Computed values

## monoclinic-phase HfO2(001) capacitor with TaN(001) electrodes, added Al atom (bonded to 3 O at 1.79 to 1.87 Å; 3.2 Å into the monoclinic HfO2(001) from the electrode's outer plane) at Al on Hf's site (3.2 Å into the monoclinic HfO2(001) from the electrode's outer plane) in a stack
LAK ΔSCF on r2SCAN geometries results
remark: atoms' shifts narrowly missed their lab check; one small model of the interface; the stack has a lower, rebuilt form; includes a wider rearrangement of the stack; atoms move off their sites; the oxide's binding energies are probably too high
Al 2p XPS peak position in binding energy (E_F = 0, calibrated to one measured peak): 74.66 eV

## monoclinic HfO2(001) between Ti3AlC(001) electrodes, added Al atom (bonded to 1 O at 1.82 Å, 1 C at 2.07 Å and 2 Al at 2.74 to 2.78 Å; in the electrode's outer plane) at Al on Ti's site (in the electrode's outer plane) in a stack
LAK ΔSCF on r2SCAN geometries results
remark: atoms' shifts narrowly missed their lab check; one small model of the interface; the stack's own moments are left out
Al 2p XPS peak position in binding energy (E_F = 0, calibrated to one measured peak): 73.35 eV

## non-crystalline Al2O3 layer over a non-crystalline In3GaZn2O8 underlayer, added Al atom (bonded to 6 O at 1.84 to 2.23 Å; 6.5 Å into the amorphous In3GaZn2O8 from the interface) at Al on In's site with added H (charge +1; 6.9 Å into the amorphous In3GaZn2O8 from the interface) in a stack
r2SCAN ΔSCF on HSE06 geometries results
remark: atoms' shifts narrowly missed their lab check; one small model of the interface; includes this model's interface dipole
Al 2p peak position (binding energy, amorphous In3GaZn2O8 VBM at zero, calibrated to one experimental peak): 72.86 eV